First-principles data

PBE+D3(BJ) run on ordered VW0.5Mo0.5S4 (No. 25), +1.6% biaxial strain in (010), no Poisson relaxation (remark: doubtful) finished: electronic DOS in a window of about ±0.4 eV centered on the Fermi energy = 0.457 states/eV per atom
GGA-PBEsol run on Si8TaTi3 (No. 8), uniaxially strained by +1.2% along [010] finished: electronic DOS in a window of about ±0.4 eV centered on the Fermi energy = 0.334 states/eV per atom, strain energy Es = 1.699 meV atom⁻¹, uniaxial stress (+ tensile, − compressive) = 3.200 GPa